Simulation summary

## yttrium rhodium silicide (Y2RhSi2) in C2/m, neutral V(Si) center (next to 3 Rh, 1 Si and 5 Y), 30-atom cell, from the pure elements
GGA-PBEsol results
defect formation energy: 2.80 eV

## rubidium potassium cadmium arsenide (RbKCd2As2) in P-3m1, neutral V(Rb) center, 24-atom cell, from the pure elements
PET-OMAD-S (machine-learned potential) results
defect formation energy: 1.91 eV

## FrRb2Au3 intermetallic in P4/mmm, neutral V(Au) center (next to 6 Au and 8 Rb), 24-atom cell, from the pure elements
r²SCAN results
defect formation energy: 0.38 eV

## ScTl2BiS4 in P2/m, neutral Tl vacancy (site 1 of 2), 32-atom cell, from the pure elements
GAM results
remark: doubtful: it includes the strain energy of another functional's geometry
defect formation energy: 0.85 eV